DFT results

According to rVV10, a nanosheet of InGaSTe (space group P-3m1, trigonal) (1-layer) has an enthalpy of formation of -0.31 eV atom⁻¹.